At the optPBE-vdW level, Rh$_4$Al in I4/m, #87 shows an average DOS within approximately ±0.4 eV of the Fermi level of 0.979 states/eV per atom. According to HSE06, CeCs2I6 in P-3m1, #164 has a calculated band gap E$_g$ of 1.92 eV. At the PBEsol level, Y$_2$PdAu$_3$Zn$_{10}$ in Cm, #8 shows an average DOS within approximately ±0.4 eV of the Fermi level of 0.367 states/eV per atom and an excess enthalpy over a mechanical mixture of Immm YAu$_2$Zn$_5$ and Immm YPd$_2$Zn$_5$ of 1.550 meV/atom. According to PBEsol, Vac$_{\mathrm{Hf}}$[0] in Hf$_3$Ni$_4$Si$_2$ in P31m, #157 (simulation box of 27 atoms) has an average DOS within approximately ±0.4 eV of the Fermi level of 0.725 states/eV per atom. According to HSE06, the (10$\bar{1}$0) surface plane of BaCuO$_2$ in P3$_1$21, #152 (6.5 Å thick film) (remark: doubtful: it includes the strain energy of another functional's geometry) has a surface formation energy of 0.41 J/m^2. At the PBEsol level, the (100) surface plane of ordered Sr$_{0.5}$Ca$_{0.5}$CrO$_4$ in I$\bar{4}$m2, #119 (7.4 Å thick film) shows a surface formation energy of 0.28 J/m^2. According to HSEsol, N$_{\mathrm{S}}$ in Hf$_2$CS in R3m, #160 (N doping level: 25%) has an average DOS within approximately ±0.4 eV of the Fermi level of 0.180 states/eV per atom. At the PBEsol level, the (010) surface of YNiZn3 in P21/m (8.0 Å film) shows a surface formation energy of 1.36 J/m^2. At the HSE12s level, the (10$\bar{1}$0) surface plane of YRh$_4$Ga$_2$Al in R$\bar{3}$m, #166 (3.7 Å thick film) shows a work function φ of 3.97 eV. According to PBEsol, MgZr$_2$ScRu$_2$ in I4mm, #107 has a calculated band gap E$_g$ of 0.00 eV. At the r²SCAN+rVV10 level, a neutral Co-on-Ru antisite (site 2 of 2) in Ru3Rh2CoAl6 in Immm (24-atom cell) shows an average DOS within approximately ±0.4 eV of the Fermi level of 0.309 states/eV per atom. According to r2SCAN, Te$_{\mathrm{Sb}}$ in ordered InP$_{0.5}$As$_{0.25}$Sb$_{0.25}$ in P$\bar{4}$m2, #115 (site fraction 1/4) has a unit-cell edge length a of 4.341 Å, a lattice constant c of 12.29 Å, a ⟨d$_{NN}$⟩ (dopant site, 4-fold coordination) of 2.894 Å and a relative change in mean atomic volume of 1.136 %. At the HSEsol level, the (010) surface plane of Au$_3$In$_2$Sb in Cmcm, #63 (7.4 Å thick film) shows a work function φ of 4.29 eV. At the LDA level, gamma-H$_4$NI shows an elastic constant C$_{44}$ of 10.22 GPa and a polycrystalline Poisson's ratio ν (Hill average) of 0.238. At the LDA level, Re$_{\mathrm{Hf}}$ in AlB2-type HfB$_2$ in P6/mmm, #191 (site fraction 1/8) shows a ΔE$_{sub}$ of 3.77 eV. According to r2SCAN, Vac$_{\mathrm{Hf}}$[0] in Ti$_2$Hf$_2$MoC$_5$ in R$\bar{3}$m, #166 (simulation box of 40 atoms) has an average DOS within approximately ±0.4 eV of the Fermi level of 0.272 states/eV per atom. According to PBEsol, RuNi$_2$Cu in R3m, #160 (remark: without LO-TO splitting) has a top zone-centre optical mode of 293 cm-1. According to PBEsol, FePt$_5$ in P$\bar{6}$2m, #189 has an average DOS within approximately ±0.2 eV of the Fermi level of 1.011 states/eV per atom, a spin polarization near the Fermi level of 1.70 %, a shear modulus (VRH average) of 77.91 GPa, a VRH Young's modulus of 212.8 GPa, an elastic constant C$_{11}$ of 387.4 GPa and an elastic constant C$_{12}$ of 204.2 GPa. At the B3LYP level, Ga$_{\mathrm{Mn}}$[0] in Mg$_2$MnGaN$_4$ in Pmn2$_1$, #31 (simulation box of 32 atoms) shows a calculated HOMO-LUMO gap of 1.210 eV, a net spin magnetisation per cell of 4 μ_B and a largest on-site spin moment of 1.753 μ_B. At the LDA level, RuFeSi in Cmcm shows a calculated band gap E$_g$ of 0.00 eV. According to rev-vdW-DF2, Hf$_{\mathrm{Nb}}$ in Nb$_2$Ge in I4/mcm, #140 (site fraction 1/16) has an average DOS within approximately ±0.4 eV of the Fermi level of 0.715 states/eV per atom. According to r2SCAN, Vac$_{\mathrm{Sr}}$[0] (site 2 of 2) in BaSr$_2$Cu in R3m, #160 (simulation box of 28 atoms) has an average outward displacement of the defect's nearest neighbors of -1.473 Å and a maximum host-atom displacement Δr$_{max}$ of 1.475 Å. At the LDA level, As$_{\mathrm{P}}$ in ScPSe in P4/nmm, #129 (As doping level: 25%) shows a calculated HOMO-LUMO gap of 0.000 eV. At the r2SCAN level, In$_2$CuAu$_3$Sn$_3$ in P3m1, #156 shows a unit-cell edge length a of 4.611 Å and a lattice constant c of 11.18 Å. At the LDA+U level, Ca$_3$NbVO$_8$ in Cm, #8 shows a calculated band gap E$_g$ of 3.66 eV. At the PET-OMat-S (machine-learned potential) level, RhPd$_6$Pt$_2$ in Immm, #71 shows an enthalpy of formation of 0.00 eV/atom. At the PET-MAD-S 1.6 (machine-learned potential) level, LaSe2 in Immm shows a volume of 29.7 Å^3/atom. At the r2SCAN level, Nb$_{\mathrm{Fe}}$ in hcp Fe in P6$_3$/mmc, #194 (site fraction 1/36) shows a unit-cell edge length a of 2.539 Å, a lattice constant c of 4.411 Å, a ⟨d$_{NN}$⟩ (dopant site, 12-fold coordination) of 2.659 Å and a relative change in mean atomic volume of 24.85 %. According to r2SCAN, the (100) surface of Rb2CuAuCl2Br4 in I4/mmm (7.4 Å film) has an electron affinity χ of 5.19 eV. At the HSE06 level, the (100) surface plane of Pt$_4$Ni$_3$Sn in I4/mmm, #139 (7.8 Å thick film) (remark: doubtful: the cells may be in different spin or electronic states, so their differences needn't come from the stated change) shows an average DOS within approximately ±0.2 eV of the Fermi level of 0.322 states/eV per atom, a spin polarization near the Fermi level of -3.89 % and a largest on-site spin moment of 1.353 μ_B. At the MGGAC level, MgZrGa2 in P4/mmm shows an average DOS within approximately ±0.4 eV of the Fermi level of 0.284 states/eV per atom. At the r2SCAN level, W$_2$RuIr in C2/m, #12 shows a volumetric mass density of 18.44 g/cm^3, a mean NN distance of 2.710 Å, a unit-cell edge length a of 8.919 Å, a lattice parameter b of 5.578 Å, a lattice constant c of 6.537 Å and a cell angle beta (conventional cell) of 132.9 deg.